Computed values

- Cu₅Rh (space group No. 155): r²SCAN energy of formation 0.0 eV per atom
- Mn₄Pt₃Co₂ (space group No. 12): MACE-MPA-0 (machine-learned potential) energy of formation -0.1 eV per atom